DFT results

Calculations on Au on the Zn site (Au(Zn)) in wurtzite zinc(II) oxide (P63mc, no. 186) (N↑ − N↓ equivalent to 0 μB at q = +1 and 1 μB at q = 0) with r²SCAN (remark: one vibration describes it poorly; from an extrapolated curve; such values missed their lab check) yield an electron–phonon coupling strength (Huang–Rhys factor) in charge state +1, from the geometry of charge state 0 of 11 and an electron–phonon coupling strength (Huang–Rhys factor) in charge state 0, from the geometry of charge state +1 of 43.
With HSE06-D3(BJ) on r2SCAN+rVV10 geometries, we obtain for an AA-stacked parallel bilayer of GaSe (AbbA AbbA) (layers pressed together at 2 GPa, registry given from bottom to top, anions as capital letters) (remark: not checked against measurements; sensitive to the layer spacing, which this method didn't relax) a relative enthalpy (energy) w.r.t. the AbbA BccB stacking configuration of 200.01 meV per unit cell.
Calculations on the band of the antisymmetric N-H stretch of weakly hydrogen-bonded NH2 bonded to Si (3 modes per cell) at the reacting site before the step N-H* + Si(nPr)(OMe)3 → N-Si(nPr)(OMe)2* + MeOH on (0001)-oriented β-Si3N4 with 6.0 NH2 and 6.0 NH surface species per nm² (simulation cell of 1.5 nm²) with GGA-PBEsol (remark: such values missed their lab check in r2SCAN+rVV10) yield a mean harmonic wavenumber weighted by IR intensity of 3509 cm^-1.
With TASK on r2SCAN geometries, we obtain for MgZnO2(Pmc21):Al_Mg 6.25%, 1.3×10²¹ cm⁻³ (neutral dopants arranged periodically in an ordered alloy, fixed undoped r2SCAN cell, without spin-orbit interaction) (remark: the same calculation in HSE06 missed its lab check) a theoretical energy gap change due to doping, between the band edges of host character of -0.123 eV.
With LAK on r2SCAN geometries, we obtain for a Zn atom (bonded to 5 O; to 4 O without the defect; 3.95 Å from the defect) at an O vacancy (charge 0; the missing O was bonded to 2 Ga and 2 Zn; nearest metals Ga at 1.6 Å, Ga at 1.8 Å, Zn at 2.5 Å, Zn at 2.6 Å and Zn at 2.8 Å) in amorphous Ga-Zn-O with Ga:Zn = 2:1 (remark: such values missed their lab check; a learned potential made the glass; the sign means little, as η is near 1) a C_Q(⁶⁷Zn) of 20.4 MHz.
Calculations on the Mn-for-Mo substitution at the coincidence interface of O-terminated α-quartz SiO2(0001) on tetragonal MoSi2(110) (Γ = 1/1.59 atoms/nm², 9:7 interface supercell, twisted by 19°, SiO2 lattice strained 4.4% and 4%) with GGA-PBEsol (remark: not checked against measurements; an idealized interface, with no sites tried inside the SiO2; the partner has distorted) yield a lowest segregation energy, referenced to a substitutional site in bulk MoSi2 (negative values favour segregation) of -1.04 eV.
With harmonic transition-state theory on rev-vdW-DF2, we obtain for *Mo(CH2CHCHCH2)3 + *O → *Mo(CH2CHCHCH2)2(CH2CHCCH2) + *OH on Mo(110) (remark: this method missed its lab check on barriers; the barrier may be far too high, as the path may not begin at the reactant's lowest pose) a log10 of the forward rate coefficient in s⁻¹ per surface site at 200 °C, for unit coverages of the reactants of -11.7, a log10 of the forward rate coefficient in s⁻¹ per surface site at 300 °C, for unit coverages of the reactants of -7.4, a log10 of the forward rate coefficient in s⁻¹ per surface site at 400 °C, for unit coverages of the reactants of -4.3 and a base-10 logarithm of the per-site reverse rate constant in s⁻¹ at 300 °C and unit coverages of -0.2.
Calculations on [Ge(C6H4O2)2(OH)(H2O)]⁻ in aqueous solution (octahedral, singlet, ligand bound by 4 phenolic O; ligand, in any protonation state: catecholate) with B3LYP-D4/C-PCM with no outer waters yield a shortest bond length from Ge to the ligand's phenolic O of 1.890 Å, a longest bond length from Ge to the ligand's phenolic O of 1.910 Å, a bond length R(Ge–OH) of 1.836 Å and a Ge–O(H2O) bond length of 2.175 Å.
With DD-PBE0 on HSE06 geometries, we obtain for S on P's site next to S on P's site in zinc-blende GaP (F-43m) (charge +1, spin 1/2, about C2v symmetry, nucleus: P with 4 Ga at 2.36 Å, 5.97 Å from the atom with the most spin, mean of 4 alike) (remark: this charge is never the stable one) a Voronoi atomic spin population ρ of 0.009 electrons.
Calculations on beryllium and silicon co-doped AlN, hexagonal BN-like polymorph with planarity enforced, 25% and 25% of cation sites respectively (zero stress, one Al24Be12Si12N48 special quasirandom structure (SQS)) with r2SCAN+rVV10 yield an effective coordination number of Al of 4.3, an average length of bonds to Al of 1.907 Å, an effective coordination number of Be of 3.2, an average length of bonds to Be of 1.766 Å, an effective coordination number of Si of 4.0 and an average length of bonds to Si of 1.783 Å.
Calculations on the aqueous cleavage of the Ti-N bond of Ti(OH)3-NHTi(OH)3 (a cluster model of the oxidised surface of a nitride of Ti) by H2PO4⁻ (3 further explicit waters, etchant at 1 mol/L, a path on which the metal first binds the new group) with r2SCAN-D4/SMD//B3LYP-D4 (remark: this method missed its lab check; includes the metal's uptake of water; the metal may hold too few waters; forms with a further bridge, which can be much lower, were left out) yield a free energy of the product complex with respect to the isolated reactants at 25 °C of -119.3 kJ/mol.
With PBEsol on HSE06 geometries, we obtain for the La–N complex (La(Hf)–N(O)) in monoclinic hafnia (P21/c, no. 14) (charge -1, spin 1/2, on the O site with 4 Hf at a mean 2.20 Å, about C1 symmetry, nucleus: O with 2 Hf at 1.97 to 2.05 Å and 1 La at 2.23 Å, 4.45 Å from the atom with the most spin) (remark: this charge is never the stable one) a ¹⁷O isotropic hyperfine coupling constant of -8.27 MHz, an anisotropic ¹⁷O hyperfine coupling constant b (A∥ = a + 2b) of -5.57 MHz, an oxygen-17 quadrupole coupling constant (QCC) of 1.12 MHz and a Voronoi atomic spin population ρ of 0.034 electrons.
With r2SCAN+rVV10, we obtain for the reaction Ca-O + HF → Ca-F + H-O of one molecule with one Ca-O bond in amorphous CaMgSi2O6 network (at a representative 2.43 Å Ca–O bond, with the attacked Ca coordinated by 7 O, and the leaving O by 1 Si and 3 Ca at 105°, 110° and 117° to that bond) (remark: this method missed its lab check on reaction energies; a learned potential made the glass; other bonds change too; the search is unsure in glasses with a metal) an energy change on reaction, starting from the free gas and the gas-free glass (negative when favoured) of -0.25 eV.
Calculations on the fourth intermediate in the aqueous cleavage of the Si-O bond of SiF3-OHf(OH)3 (a cluster model of a silicate of Hf) by HF (3 further explicit waters, etchant at 1 mol/L, associative path; at this point: adduct) with B3LYP-D4/C-PCM yield a Si–O distance to the leaving group of 1.845 Å.
Calculations on the oxidation of the Ge–Si linkage in the SiGe model compound Ge(OH)F2–SiH3 with AcOOH in H2O (multistep oxidation in 1 M etchant with 3 extra explicit solvent waters) with PBE0-D3(BJ)/SMD//B3LYP-D4 (remark: this method missed its lab check) yield a reactant-complex free energy at 25 °C, referenced to the free reactants of 19.5 kJ/mol, a Gibbs energy of the first intermediate relative to the separated reactants (with the bond broken and nothing in its place, 25 °C) of 2.0 kJ/mol, a ΔG(separated reactants → TS2) at 25 °C with 2 H transfers in TS2 of 1.7 kJ/mol, a G_rel of Int2 (bond cleaved without replacement, T = 25 °C, isolated reactants as zero) of -14.0 kJ/mol, a Gibbs energy of the third transition state relative to the separated reactants (2 Ge-O bonds form, O-O breaks and H transfer, 25 °C) of 22.5 kJ/mol and a free energy of the product complex with respect to the isolated reactants at 25 °C of -406.7 kJ/mol.
With LAK on r2SCAN geometries, we obtain for the O atom (of those within 4 Å) whose 1s level changes most at an O vacancy (charge +2) in amorphous Ga-Zn oxide (Ga:Zn = 1:5) (remark: such values missed their lab check; a learned potential made the glass; some sites include a lasting rearrangement of the glass) an average absolute quadrupolar coupling constant C_Q of O-17, 3 sites bonded to 3 Zn of 3.18 MHz and an average absolute quadrupolar coupling constant C_Q of O-17, 7 sites bonded to 4 Zn of 1.98 MHz.
Calculations on the reaction Si-H* + InCp → Si-In* + CpH (ligand exchange on a hydrogen-ended surface) on H/Si(100)-(2×1) with one H at each end of every dimer (simulation cell of area 1.18 nm²) with r2SCAN+rVV10 (remark: not checked against measurements) yield a reaction barrier with respect to the adsorbed initial state of 1.21 eV, a transition state energy ETS referenced to the non-interacting reactants of 0.88 eV, a reverse activation energy relative to the adsorbed products of 0.60 eV and an overall barrier height including desorption, max(Ej − Ei) over all states i and later states j of 1.21 eV.
Calculations on the oxygen interstitial (O_i) in the vicinity of the monolayer MoS2/a-Al2O3 interface (in amorphous Al2O3, 5.5 Å away from interface 1, relaxed coordination 2 × Al + 1 × O in charge state +1 and 3 × Al in charge state -2) with HSE06+D3(BJ) (remark: one site in one model; its depth differs with its charge; this method missed its lab check) yield an isotropic HFCC (17O) of the atom with the largest spin population, charge state -1 of -44.6 MHz.
Calculations on an O vacancy near the interface of monoclinic ZrO2(001) on amorphous SiO2 (0.2 Å into the monoclinic ZrO2 from interface 1, total charge 0, reaction: the O vacancy + H2 → 2 H on its cations) with r2SCAN + harmonic transition-state theory (remark: one path at one site in one model; only H's modes are counted; no tunnelling; not checked against measurements) yield a hydrogen/deuterium rate ratio of the forward reaction at 125 °C of 1.7, a hydrogen/deuterium rate ratio of the forward reaction at 400 °C of 1.9, a hydrogen/deuterium rate ratio of the back reaction at 125 °C of 1.8 and a hydrogen/deuterium rate ratio of the back reaction at 400 °C of 1.6.
With PBEsol ΔSCF on r2SCAN+rVV10 geometries, we obtain for an N atom (bonded to C and Mo, and to 2 Ru of the surface) of intact adsorbed Mo(NtBu)2(NMe2)2 on Ru(0001) slab with an ordered (2×2) overlayer of O adatoms in threefold hcp positions (¼ monolayer) (adsorption density 0.57 nm⁻²) (remark: not checked against measurements) a core-level N 1s binding-energy shift (relative to N bonded to C and Mo in gaseous Mo(NtBu)2(NMe2)2, after adding the adsorbate-free surface's work function) of 0.76 eV.
With LAK on r2SCAN geometries, we obtain for an O atom (bonded to 1 In and 2 Ga; 3.09 Å from the defect) at interstitial H (charge -1; as H on metal; nearest metals Ga at 1.6 Å, In at 2.5 Å, In at 2.8 Å, In at 3.0 Å and Ga at 3.2 Å) in amorphous In-Ga-O with In:Ga = 2:1 (remark: such values missed their lab check; a learned potential made the glass; usually not the lowest form at this charge) a ¹⁷O quadrupole coupling C_Q (eQV_zz/h) of 4.26 MHz.
With DD-PBE0 on HSE06 geometries, we obtain for Tc on the Ti site (Tc(Ti)) in rutile (titania) (charge 0, spin 3/2, about D2h symmetry, nucleus: O with 2 Ti at 1.94 to 1.96 Å and 1 Tc at 1.99 Å, 1.99 Å from the atom with the most spin, mean of 4 alike) a ¹⁷O isotropic hyperfine coupling constant of 0.08 MHz, an anisotropic ¹⁷O hyperfine coupling constant b (A∥ = a + 2b) of 2.50 MHz and a Voronoi atomic spin population ρ of 0.090 electrons.
Calculations on N on O's site next to N on O's site in theta-Al2O3 (C2/m) (in its lowest form at each charge) with DD-r2SCAN (remark: not checked against measurements) yield an algebraically smallest eigenvalue of Pij, the elastic dipole tensor, in the 0 charge state (positive if the crystal expands) of -9.6 eV, a middle principal value of the elastic dipole tensor Pij at q = 0 (positive = expands the crystal) of 8.5 eV and a P1 in the 0 charge state (elastic dipole principal values ordered P1 ≥ P2 ≥ P3, positive for dilatation of the crystal) of 11.7 eV.
With harmonic transition-state theory on r2SCAN+rVV10//rev-vdW-DF2, we obtain for the reaction WO2Cl2* → WO2Cl* + Cl* on Si-terminated tetragonal WSi2(112) precovered with 4.8 CH3 per nm² (1.24 nm² cell) (remark: the same calculation in rev-vdW-DF2 missed its lab check on clean surfaces' barriers; the surface itself rearranges; the layer rearranges into a higher form than its reference, and a lower one may exist; the barrier may be far too high, as the path may not begin at the reactant's lowest pose; the saddle has no imaginary mode on a rigid slab; may be too fast, as any rise to the separated fragments isn't counted) a decadic logarithm of the forward rate coefficient in s⁻¹ at 200 °C of -2.1, a decadic logarithm of the forward rate coefficient in s⁻¹ at 300 °C of 0.5 and a decadic logarithm of the forward rate coefficient in s⁻¹ at 400 °C of 2.4.
With r2SCAN-D4//ωB97X-D3(BJ), we obtain for the gas-phase dissociative electron attachment e⁻ + S(NHMe)(NEtMe) → S(NHMe)⁻ + NEtMe (remark: not checked against measurements) a minimum energy thermochemically required for the reaction at 0 K of 0.85 eV.
Calculations on a loss peak (mostly the antisymmetric C-H stretch of CH3 bonded to Sn) in the infrared difference spectrum (after less before, reacting groups only, field normal to the surface, 20 cm-1 line width) of the step O-SnMe3* + H2O → O-SnMe2(OH)* + CH4 (earlier: SnMe4 binds at O-H and loses Me as CH4) on amorphous InGaZnO4 with 6.9 OH/nm² (simulation cell of 1.2 nm²) with r2SCAN+rVV10 (remark: such values missed their lab check in r2SCAN+rVV10; one small patch, and a learned potential made the glass; the product may have lower forms) yield a harmonic normal-mode frequency of 3118 cm^-1.
With ωB97M-V with measured sublimation enthalpies and rev-vdW-DF2's formation energy of the solid, we obtain for the reaction MoF5(g) + 13/4 SiH3N(CH3)2(g) → MoSi2(s) + 5/4 SiF4(g) + 13/4 HN(CH3)2(g) + 13/4 H2(g) (remark: this method missed its lab check) a ΔH(298 K) of reaction of -7.95 eV.
Calculations on a C atom (bonded to 3 H and C; one of 3 alike) of intact adsorbed GaEt3 on bare Co(0001) (coverage 1.19 per nm²) with r2SCAN ΔSCF on r2SCAN+rVV10 geometries (remark: not checked against measurements; at best metastable, as a reacted form is lower) yield a C 1s CLS (reference: C bonded to 3 H and C in gas-phase Et3Ga, work function φ of the adsorbate-free surface added) of -1.12 eV, an initial-state part of the C 1s shift (relative to C bonded to 3 H and C in gaseous GaEt3, after adding the adsorbate-free surface's work function) of 1.00 eV and a final-state (screening) part of the C 1s shift (relative to C bonded to 3 H and C in gaseous GaEt3, after adding the adsorbate-free surface's work function) of -2.12 eV.
With GGA-PBEsol, we obtain for a single W adatom on Cr-substituted Cu(100) (Cr in 1/4 of the top layer) (remark: not checked against measurements; a lower route may have been missed; the adatom is metastable, as it's lower once it enters or rearranges the surface; functionals disagree on its spin; the added element's arrangement is assumed) an Ea for exchange with a surface atom of 0.689 eV.
Calculations on C replacing O, plus added F, near the interface of an amorphous SiO2 layer on amorphous InGaZnO4 (4.0 Å into the a-InGaZnO4 from interface 1) with r²SCAN (remark: one site in one model; includes a wider rearrangement of the stack; an unsure charge correction; not checked against measurements) yield a defect passivation energy, F2 molecule reference, mid-gap Fermi level of amorphous InGaZnO4 (negative = energy released) of -3.32 eV and an energy change on passivation from HF, evolving 1/2 H2, with the Fermi level at midgap of amorphous InGaZnO4 (exothermic < 0) of -0.51 eV.
With PBEsol on r2SCAN geometries, we obtain for Co migration by the interstitial mechanism in HfB2 (P6/mmm) (remark: not checked against measurements; may not be converged with the cell's size) a transition-state solution energy of Co, highest saddle, vs. elemental bulk Co of 8.18 eV.
With HSE, we obtain for vanadium (V, which isn't a vacancy) on Ge's site in rutile GeO2 (P42/mnm) (charge -1, spin 1, about D2h symmetry, nucleus: O with 2 Ge at 1.84 Å and 1 V at 1.97 Å, 1.97 Å from the atom with the most spin, mean of 2 alike) a ¹⁷O A-tensor eigenvalue of smallest magnitude of 3.67 MHz, an oxygen-17 hyperfine interaction tensor eigenvalue with the middle absolute value of 3.96 MHz, a largest-magnitude principal value of the ¹⁷O hyperfine tensor of 6.18 MHz and a core spin-polarisation contribution to A_iso(¹⁷O) of -1.04 MHz.